Compound & Space group & Functional & Result \\
\hline
CaNb(PO4)2 & C2/m & DFT (r2SCAN) & electron effective mass along b 4.6 mₑ; effective electron mass at 3° to the a* axis 5.6 mₑ; effective electron mass at 3° to the c direction 18 mₑ \\
Rb$_2$AgCdCl$_5$ & Cmc2$_1$ & r2SCAN+rVV10 & effective mass of electrons along the crystallographic a axis 0.40 mₑ; electron effective mass along b 0.46 mₑ; effective electron mass in the c direction 0.51 mₑ \\
Cs$_2$AgPtO$_4$ & Amm2 & DFT (r2SCAN) & effective mass of electrons along the crystallographic a axis 13 mₑ; effective electron mass in the c direction 15 mₑ; electron effective mass along b 20 mₑ \\
C$_{12}$H$_8$Br$_2$N$_2$O$_2$ & P2$_1$/c & r2SCAN+rVV10 & electron effective mass along b 4.8 mₑ \\
LaCoB$_3$O$_7$ & Cmme & r2SCAN+U & electron effective mass along b 4.1 mₑ; effective electron mass in the c direction 4.6 mₑ; effective mass of electrons along the crystallographic a axis 5.8 mₑ \\
TlBeCrTe3 & P21/m & r2SCAN+rVV10 & electron effective mass along b 1.3 mₑ; effective electron mass at 2° to the c direction 2.6 mₑ; effective electron mass at 2° to the a* axis 5.9 mₑ \\
Sr3U4N9 & R3 & DFT (r2SCAN) & ab-plane effective electron mass 17 mₑ; effective electron mass in the c direction 8.8 mₑ \\
Pb$_3$Bi$_2$Se$_6$ & R-3m & r2SCAN+rVV10 & ab-plane effective electron mass 0.17 mₑ; effective electron mass in the c direction 0.98 mₑ \\